* TiN(111) with a complete NH monolayer at the would-be N positions, surface Ti atom (bonded to 3 N, and to O and C of the adsorbate; 0.8 Å above the adsorbate-free surface's top heavy atom) beside intact adsorbed hexafluoroacetylacetone (enol), adsorption density 1.08 nm⁻²: r2SCAN ΔSCF on r2SCAN+rVV10 geometries (remark: its lab check passed, but had no case like this; an idealized termination; its calibration, in a metal, may not carry over; a bond of the surface opens) Ti 2p3/2 binding energy (referenced to the Fermi level, calibrated to one measured line) 455.38 eV